Computed values

## Ti₅N₄ in P1̄
DFT-r2SCAN results
modulus of rigidity (G): 151 GPa
elastic modulus: 373 GPa
experiment: TiN0.8 (alloy, Fm-3m): Young's modulus 408 GPa (film, 298 K, approximate composition, 5 um magnetron-sputtered coating on steel, nanoindentation)

## LaNi₂Ge₂ in I4/mmm
DFT-r2SCAN results
modulus of rigidity (G): 41 GPa

## Rh₂ZnGe in Fm3̄m
DFT-r2SCAN results
modulus of rigidity (G): 67 GPa
elastic modulus: 181 GPa

## Ba₆Mg₁₉In₄ in C2/m
DFT-r2SCAN results
modulus of rigidity (G): 23 GPa
elastic modulus: 56 GPa

## NaSr₅Ca₂MnMo₇O₃₂ in P4̄
r2SCAN+rVV10 results
modulus of rigidity (G): 35 GPa
elastic modulus: 90 GPa

## Ca₂Hf₇O₁₆ in P3̄1c
DFT-r2SCAN results
modulus of rigidity (G): 99 GPa
elastic modulus: 254 GPa

## FeTeO₃ in Pnma
r2SCAN+U results
modulus of rigidity (G): 45 GPa
elastic modulus: 113 GPa

## Zr₂₆Ni₂₇Sn₂₆Sb in F4̄3m
DFT-r2SCAN results
modulus of rigidity (G): 75 GPa
elastic modulus: 189 GPa

## ZrC8 in P6/mmm
DFT-r2SCAN results
modulus of rigidity (G): 129 GPa
elastic modulus: 323 GPa

## K₁₈Ni₁₀Sn₁₁O₄₀ in P1
r2SCAN+U results
modulus of rigidity (G): 55 GPa
elastic modulus: 140 GPa

## Cd₃BeO₄ in P4̄3n
DFT-r2SCAN results
modulus of rigidity (G): 27 GPa
elastic modulus: 77 GPa

## Li₁₇Zn₁₅N₁₆ in Cmm2
DFT-r2SCAN results
modulus of rigidity (G): 91 GPa
elastic modulus: 220 GPa